First-principles data

amorphous Ga-Zn oxide (Ga:Zn = 1:1), O atom (neighbours Ga at 1.83 Å (which has 4 O), Ga at 1.91 Å (3 O), Zn at 1.95 Å (4 O); 2.62 Å from the defect) at interstitial H (charge -1; as H on metal; nearest metals Ga at 1.6 Å, Zn at 2.4 Å, Ga at 3.0 Å, Ga at 3.2 Å and Zn at 3.3 Å) by HSE06 ΔSCF on r²SCAN geometries (remark: not checked against measurements; a learned potential made the glass; usually not the lowest form at this charge; without the cell's charged background, about 0.2 eV higher per unit of positive charge) => O 1s chemical shift in binding energy, referenced to the average of all O sites in the defect-free film 0.03 eV